Simulation summary

With DFT (PBEsol), we obtain for the (010) surface of CoPt2Ni2 (Imm2) (7.2 Å film) a mean distance to the closest neighbouring atom of 2.431 Å, a vertical distance between the film's topmost and bottommost nuclei of 5.519 Å and a minimum atomic pair distance r_min of 2.288 Å. With DFT-LDA, we obtain for Cd6Hg2SeSTe6 (R3m) an enthalpy of formation of -0.33 eV per atom.